InMe3 adsorbed on amorphous Al2O3 with 7.2 OH per nm², coverage 0.90 per nm², intact / HSE06-D3//r2SCAN+rVV10 (remark: not checked against measurements; one small patch, and a learned potential made the glass; the surface is metastable, as it has a lower form; at best metastable, as a reacted form is lower in r2SCAN+rVV10; a bond of the surface opens) / adsorption energy (negative if bound) -1.37 eV
Cu(iPr-amd) adsorbed on Al-terminated θ-CuAl2(001) precovered with 3.8 CH3 per nm², 1.83 nm² cell, iPr-amd: N,N'-diisopropylacetamidinate / optB88-vdW//rev-vdW-DF2 (remark: the same calculation in rev-vdW-DF2 missed its lab check on clean surfaces; the surface itself rearranges; the layer rearranges into a lower form than its reference; the search may have missed a lower arrangement of the layer) / adsorption energy (negative if bound) -4.73 eV / change in adsorption energy from the clean surface (positive if weaker) -0.30 eV